Calculated properties

At the r2SCAN-D4//ωB97X-D3(BJ) level, the gas-phase dissociative ionization e⁻ + ReO3(OMe) → ReO3⁺ + OCH3 + 2 e⁻ (remark: not checked against measurements) shows a thermochemical threshold energy at 0 K of 14.70 eV.